Calculated properties

At the r²SCAN level, PdPtBr4 (space group P-1) shows a calculated bandgap of 0.97 eV.
According to GGA-PBE, Ta3Ir13 (space group P4/mmm) has a calculated bandgap of 0.00 eV.
At the r²SCAN level, NaV2O4 (space group C2/m) shows a calculated bandgap of 0.00 eV.
At the DD-RSH-CAM with spin-orbit coupling level, (NH4)2(Br2)Br2 (space group I4/mmm) shows a calculated bandgap of 3.56 eV.